DFT results

LaYIr2P2O2 [P4mm]; r²SCAN+SOC; mean density of states in a window of roughly ±0.4 eV centred on EF 0.306 states/eV per atom